DFT results

MgO, Tc substitutional on Mg (TcMg), charge 0, spin 1/2, about D4h symmetry, nucleus: Mg with 6 O at 2.09 to 2.12 Å, 2.99 Å from the atom with the most spin, mean of 4 alike
functional: r²SCAN on HSE06 geometries
²⁵Mg NQCC: 0.96 MHz
Voronoi atomic spin population ρ: 0.003 electrons